Computed values

Crystal  Symmetry  System  Method  Result
C6N4S6  P-1  -  r²SCAN+D4  net moment 0.00 μB per atom
cubic CsPtSn  P-43m, No. 215  -  r2SCAN  net moment 0.00 μB per atom
tetragonal ordered Cs0.5Li0.5Cl  P-4m2, No. 115  -  HSE06  theoretical least direct gap 6.82 eV
monoclinic Tl2Ti4O9  C2/m, No. 12  -  r2SCAN  net moment 0.00 μB per atom
rhombohedral HgTi4TaF4  R3m, No. 160  compare: mixture  PBE  volume in PBE 17.42 Å³ per atom; formation energy in PBE -1.767 eV per atom
CsCoTiO4  Pmmn  -  r²SCAN+rVV10  density 5.04 g/cm³; cohesive energy 5.51 eV/atom
cubic Li3Gd2NiSn2  Pn-3m, No. 224  -  r2SCAN  largest atomic moment 7.19 μB; magnetisation 0.00 T; size of the spin polarisation at Fermi level 0.0 %; lead of parallel spins over the best other order -37 meV per magnetic atom
rhombohedral HgZr5Se4  R3m, No. 160  -  r2SCAN  shear modulus 61 GPa; Young's modulus 155 GPa